{"compound": "OH-terminated SiO2(101) (α-cristobalite, single silanols, 4.9 OH nm⁻²)", "system": "etch step (*CH2)SiF2(CH3) + HF(g) + NH3(g) → *CH3 + NH3(g) + SiF3(CH3)(g) (HF breaking the last Si-C back bond, with NH3 as the proton's relay), A_cell = 1.63 nm²", "method": "HSE06-D3(BJ)//r²SCAN+rVV10 with a CCSD(T) cluster correction", "remark": "r2SCAN+rVV10 missed its lab check on barriers; a higher saddle may lie on the way; a lower adsorbed state, with the proton already passed, may exist; the saddle covers only a later part of the step", "activation barrier relative to the adsorbed reactants [eV]": 1.58}